non-crystalline In–Ga–Zn oxide with [In]:[Ga]:[Zn] = 5:1:6, Zn atom (bonded to 4 O; 2.78 Å from the defect) at an O vacancy (charge +2; the missing O was bonded to 1 In and 2 Zn; nearest metals In at 2.2 Å, Zn at 2.7 Å, Zn at 2.8 Å, Zn at 2.8 Å and Zn at 3.0 Å) by r2SCAN meta-GGA (remark: not checked against measurements; a learned potential made the glass; includes a lasting rearrangement of the glass; without the cell's charged background, about 0.2 eV higher per unit of positive charge; with the core hole its sign may differ) => initial-state Zn 1s binding energy relative to the average for zinc in the defect-free film 0.76 eV, Zn 1s binding energy shift in the initial-state approximation, relative to the same atom without the defect 0.67 eV
reactant complex of the gas-phase reaction MoH2Cp2 + Si(NH2)(OSiH3)3 → MoH(NH2)Cp2 + SiH(OSiH3)3, singlet; second reactant: a molecular model of an amino group on oxide; surface modeled: silicon oxynitride by ωB97X-D3(BJ) => S − ΣS(free reactants) at 298 K, 1 bar -190.7 J/(mol K), sum of Hirshfeld atomic charges Σq over the fragment from reactant 1 0.09 e
protolytic elimination of HI from Hf(OH)2I2 + H2O to form Hf(OH)3I in the gas phase by ωB97M-V//ωB97X-D3(BJ) => Eckart tunneling correction factor for the highest transition state at 100 °C 1.1, Eckart tunneling correction factor for the highest transition state at 200 °C 1.1, Eckart tunneling correction factor for the highest transition state at 300 °C 1, Eckart tunneling correction factor for the highest transition state at 400 °C 1
SiH2I on iPr-dad-precovered Ni/Si-terminated NiSi(111) (0.6 iPr-dad/nm²), 1.54 nm² cell, iPr-dad: 1,4-diisopropyl-1,4-diazabutadiene by rev-vdW-DF2 (remark: this method missed its lab check on clean surfaces; the clean surface's cell may differ in width) => change in adsorption energy relative to the clean surface (positive = weaker binding) -0.07 eV
uncoated RuO2(110) substrate, ordered monolayer of the carboxylic acid C5H10O2 (R-COOH → RCOO* + H*, R = butyl, H* on a surface anion), 5.1 molecules/nm², 2 per cell by rev-vdW-DF2 (remark: this kind of calculation missed its lab check; r2SCAN+rVV10's magnetism here may be an artefact; such changes were mostly too negative; not every molecule is bonded to the surface; protons moved, so the layer isn't quite the equation's product; without spin, though the layer may be magnetic) => work function change upon coating -1.36 eV
zinc blende InP, S dopant on a P site paired with an In vacancy, lowest-energy configuration for each charge state by r2SCAN meta-GGA (remark: the spin is unsure) => (1-/0) charge transition level above the VBM 0.23 eV, pressure dependence of the (0/-1) level above E_V, d(E_T − E_V)/dP -15 meV/GPa, rate of change with pressure of E_C − E_T for the (0/-1) level 101 meV/GPa
wurtzite AlN in P63mc, Ga on Al's site next to O on N's site, charge 0, spin 1/2, about Cs symmetry, nucleus: Al with 4 N at 1.87 to 1.90 Å, 6.27 Å from the atom with the most spin, mean of 2 alike by DD-PBE0 on HSE06 geometries (remark: this charge is never the stable one) => quadrupole coupling constant C_Q(²⁷Al) 2.21 MHz, spin density integrated over the atom's Voronoi cell 0.002 electrons
non-crystalline In–Ga–Zn oxide with [In]:[Ga]:[Zn] = 1:1:4, O atom (bonded to 1 In, 1 Ga and 1 Zn at 1.86 to 2.03 Å), pristine structure from quench run 5 by r2SCAN meta-GGA (remark: such values missed their lab check; a learned potential made the glass) => nuclear quadrupole coupling constant C_Q of ¹⁷O 4.56 MHz, quadrupole asymmetry parameter η 0.46
cubic BAs in No. 216, Ni dopant on a B site, lowest-energy configuration for each charge state by DD-r2SCAN (remark: not checked against measurements) => (2-/1-) charge transition level above the VBM 1.67 eV, pressure dependence of the (-1/-2) level above E_V, d(E_T − E_V)/dP -3 meV/GPa, rate of change with pressure of E_C − E_T for the (-1/-2) level -3 meV/GPa
adsorbate-free TiN(100), band of the rock of CH3 bonded to Si (mixed with the antisymmetric Si-C stretch of CH3 bonded to Si; the 2nd highest in wavenumber of 3 such; one mode per cell) at the reacting site after the step SiMe3Cl → SiMe3* + Cl*, 1.2 nm² surface cell by rev-vdW-DF2 (remark: such values missed their lab check in r2SCAN+rVV10; the product may have lower forms) => ν̃_harm 722 1/cm
O interstitial in low-density amorphous InGaZnO4 (5.53 g/cm³), site whose relaxed q = 0 state is a peroxy group, bonds in Å: first O to Ga 1.94 and In 2.19, second O to Ga 2.02 and In 2.14 by r2SCAN meta-GGA (remark: a learned potential made the glass; not checked against measurements, and a related check on crystals missed; one site in one model) => (2-/0) charge transition level above the VBM 0.29 eV
4H-SiC (P63mc) with S on 2.78% of the Si sites (1.3×10²¹ cm⁻³), periodic array of neutral dopants, site beside 4 C (hexagonal), at the undoped r2SCAN lattice, site symmetry m by r2SCAN meta-GGA (remark: not checked against measurements; another form is close in energy, and other methods may prefer it) => strain along the c axis if the cell were allowed to relax -0.016 %, lattice strain ε_⊥c for an unconstrained cell 0.176 %, fractional lattice constant change divided by dopant number density 0.83 Å^3, calculated band gap change due to dopant-induced lattice strain alone 0.010 eV
Ga3AlP4 in P-43m, La on Al's site, an ordered alloy by r2SCAN with HSE06 band edges + a polaron self-interaction correction (remark: less sure for a partly filled d or f shell; may be too deep) => (0/1+) charge transition level above the VBM 0.20 eV, (0/1+) charge transition level below the CBM 2.09 eV
monoclinic Ga2O3, vanadium dopant on a Ga site, lowest-energy configuration for each charge state by HSE06 hybrid DFT (remark: not checked against measurements) => lowest eigenvalue of the elastic dipole tensor in charge state +2, with the Fermi level at the VBM (positive for lattice expansion) 0.3 eV, intermediate principal component of the defect elastic dipole in charge state +2, Fermi energy at the valence-band maximum, positive for a defect that expands the host 2.7 eV, largest principal elastic dipole component, q = +2, Fermi level referenced to and set at the VBM (positive sign for lattice dilation) 4.0 eV
the reaction MoOCl4* → MoCl4* + O* on Si-terminated tetragonal MoSi2(112) precovered with 7.3 H per nm², 1.24 nm² cell by optB88-vdW//rev-vdW-DF2 (remark: the same calculation in rev-vdW-DF2 missed its lab check on clean surfaces' barriers; the layer rearranges into a higher form than its reference, and a lower one may exist; the barrier may be too high, as the path starts above the reactants' lowest state; the surface itself rearranges) => E_a from the adsorbed reactant 1.14 eV
Ni at the Σ7 (321)[-111] symmetric tilt grain boundary in fcc Rh, substituting for Rh, 1.23 solute atoms per nm² by DFT-LDA (remark: the functionals differ on the solute's moment) => nickel solute magnetic moment 0.00 Bohr magnetons